Computed values

Cs2AgBr4 [I4/mmm, No. 139] | r2SCAN+rVV10 | enthalpy of formation -1.35 eV/atom